Computed values

clean RuAl(110), surface Ru atom (bonded to 8 Al and 6 Ru; 2.1 Å below the surface's top heavy atom; one of 8 alike) by PBEsol ΔSCF on r2SCAN+rVV10 geometries (remark: its lab check passed, but had no case like this) => Ru 3d5/2 chemical shift referenced to the substrate's own Ru 3d5/2 line 0.14 eV